First-principles data

When neutral interstitial Mo (Mo_{i}) in Mo4S3Te5 (No. 6) (24-atom simulation cell) is calculated with DFT-PBEsol (remark: doubtful: the moment doesn't fit the electron count, so bands are partly filled on this k-mesh), the calculated gap between filled and empty levels is 0.000 eV.
We ran DFT-PBE on a Ni dopant on a Co site (Ni_{Co}) in cobalt triantimonide (No. 204) (Ni doping level: 12.5%) and found that its calculated gap between filled and empty levels is 0.000 eV.
We ran DFT-PBEsol on a neutral vanadium antisite on the Co site in CoVSi (No. 216) (24-atom simulation cell) (remark: doubtful: the moment doesn't fit the electron count, so bands are partly filled on this k-mesh) and found that its calculated gap between filled and empty levels is 0.000 eV.
We ran DFT-PBE on neutral interstitial Ta (Ta_{i}) in RuTaSb (No. 216) (24-atom simulation cell) (remark: doubtful: the moment doesn't fit the electron count, so bands are partly filled on this k-mesh) and found that its calculated gap between filled and empty levels is 0.000 eV.
We ran DFT (LDA) on a neutral S-on-W antisite (site 2 of 4) in W4S5Te3 (Pm) (24-atom cell) and found that its calculated gap between filled and empty levels is 0.000 eV.
When a P dopant on a Te site (P_{Te}) in TeSe5 (No. 5) (ε_biaxial = +1.5%, strain plane (010) in the ordered-cell basis, doping level 1/6) is calculated with DFT-PBE, the calculated gap between filled and empty levels is 0.000 eV.
When a neutral Hg-on-S antisite in CdHgSSe (R3m) (28-atom cell) is calculated with DFT-PBEsol, the calculated gap between filled and empty levels is 0.072 eV.
We ran PBE0 on a neutral P monovacancy (V_{P}) (4-fold site) in niobium diphosphide (No. 12) (36-atom simulation cell) (remark: doubtful: the step to a band edge, which was taken from another method's bands, may not hold here) and found that its calculated gap between filled and empty levels is 0.000 eV.
When a P dopant on an O site (P_{O}) (site 2 of 4) in Ti2ZrHfO8 (No. 35) (P doping level: 12.5%) is calculated with PBE0, the calculated gap between filled and empty levels is 1.761 eV, the net spin moment of the cell is 1 μB and the largest spin moment on one atom is 0.352 μB.
When In6P3AsSb2 (No. 156) is calculated with DFT-HSE06, the calculated gap between filled and empty levels is 0.097 eV.
When Pb substituting for Al in ScAlO3 (R3c) (12.5% Pb) is calculated with PBE0, the calculated gap between filled and empty levels is 1.958 eV, the net spin moment of the cell is 1 μB and the largest spin moment on one atom is 0.152 μB.
We ran HSE06@PBE on a Sb dopant on a Bi site (Sb_{Bi}) (site 1 of 3) in bismuth monotelluride (No. 164) (substitution level 1/18) and found that its calculated gap between filled and empty levels is 0.092 eV.
We ran DFT-HSE06 on In6PAs5 (No. 156) and found that its calculated gap between filled and empty levels is 0.519 eV.
We ran PBE0@PBE on Au substituting for Sn (3-fold site) in Sn2SiS4 (P21/c) (1 in 8) and found that its calculated gap between filled and empty levels is 1.373 eV, its net spin moment of the cell is 0.996 μB and its largest spin moment on one atom is 0.255 μB.
When a neutral Si monovacancy (V_{Si}) (site 4 of 4) in Ge2Si (No. 156) (48-atom simulation cell) is calculated with DFT (LDA), the calculated gap between filled and empty levels is 0.000 eV.
When a neutral Te monovacancy (V_{Te}) (site 1 of 2) in Cd6SSe3Te2 (No. 156) (36-atom simulation cell) is calculated with DFT-PBEsol, the calculated gap between filled and empty levels is 0.090 eV.
When a neutral As vacancy (site 4 of 6) in InGa5As6 (P1) (24-atom cell) is calculated with DFT-PBE, the calculated gap between filled and empty levels is 0.000 eV.
When a Pb dopant on a Ga site (Pb_{Ga}) in CuPt-ordered GaInP2 (No. 160) (biaxial ε∥ = +1.5% in (0001) ({111} in cubic indices), 25% Pb) is calculated with DFT-PBEsol, the calculated gap between filled and empty levels is 0.000 eV.
We ran PBE+D3(BJ) on a N dopant on an As site (N_{As}) (next to 3 Ga and 1 In) in GaInAs2 (No. 156) (substitution level 1/18) and found that its calculated gap between filled and empty levels is 0.000 eV.
When Bi substituting for Te (site 1 of 3) in Mo2SeTe3 (P-3m1) (5.56% Bi) is calculated with rev-vdW-DF2, the calculated gap between filled and empty levels is 0.000 eV.
When a Ge dopant on a P site (Ge_{P}) (site 1 of 4) in SnCu4P10 (No. 160) (substitution level 1/20) is calculated with DFT-PBEsol, the calculated gap between filled and empty levels is 0.000 eV.
We ran LAK on Si substituting for Sb in NaSnSb (P63mc) (1 in 8) and found that its calculated gap between filled and empty levels is 0.000 eV.
We ran DFT (LDA) on a Sb dopant on a Sn site (Sb_{Sn}) (next to 3 S and 3 Se) in PtSn2S5Se (No. 156) (Sb doping level: 12.5%) and found that its calculated gap between filled and empty levels is 0.000 eV.
When a neutral S monovacancy (V_{S}) (next to 3 Bi) in a sheet of BiSnSbS4 (28-atom simulation cell) is calculated with DFT (LDA), the calculated gap between filled and empty levels is 0.261 eV.
We ran DFT (LDA) on a Ni dopant on an Al site (Ni_{Al}) (site 2 of 3) in Al3GaB2P6 (No. 8) (substitution level 1/9) and found that its calculated gap between filled and empty levels is 0.000 eV.
When neutral interstitial Ge (Ge_{i}) in SiGe (No. 156) (24-atom supercell under +1.5% (0001) biaxial strain ({111} of the parent cubic lattice)) is calculated with DFT-PBE, the calculated gap between filled and empty levels is 0.000 eV.
We ran DFT (LDA) on In substituting for Si in Ge9Si (R3m) (1 in 4) and found that its calculated gap between filled and empty levels is 0.000 eV.
We ran DFT-HSE06 on a Sn dopant on an As site (Sn_{As}) in Li3K3PAs (No. 160) (substitution level 1/4) and found that its calculated gap between filled and empty levels is 0.603 eV, its net spin moment of the cell is 1 μB and its largest spin moment on one atom is 0.407 μB.
When Ta substituting for Mo (site 1 of 2) in WMoSi4 (P2) (1 in 6) is calculated with vdW-DF-C09, the calculated gap between filled and empty levels is 0.000 eV.
When a neutral Ge monovacancy (V_{Ge}) (site 4 of 4) in Ge7Si3 (No. 44) (30-atom simulation cell) is calculated with DFT-r2SCAN, the calculated gap between filled and empty levels is 0.000 eV.
When InGa3Te2S2 (P3m1) is calculated with HSE06@PBE (remark: doubtful: the step to a band edge, which was taken from another method's bands, may not hold here), the calculated gap between filled and empty levels is 0.095 eV.
We ran DFT (LDA) on a neutral Pt monovacancy (v_{Pt}) in PtV6Si (No. 200) (32-atom simulation cell) and found that its calculated gap between filled and empty levels is 0.000 eV.